Within PBEsol, zinc blende GaN with Ca on 25% of the cation sites and Nb on 12.5% of the cation sites (stress-free, one quasi-random Ga30Ca12Nb6N48 cell) (remark: not checked against measurements) is found to have an a-axis lattice parameter of 4.714 Å.
the first intermediate in the aqueous cleavage of the Si-Si bond of Si(OSiH3)(SiH3)2-SiH3 (a cluster model of silicon under its native oxide) by HF2⁻ (3 further explicit waters, etchant at 1 mol/L, associative path; at this point: adduct) was studied in B3LYP-D4/C-PCM, where its interatomic distance r(Si-Si) for the bond to the departing group equals 2.351 Å, its new-bond length d(Si–F) equals 1.935 Å and its angle of the new bond relative to the bond to the leaving group equals 86 °.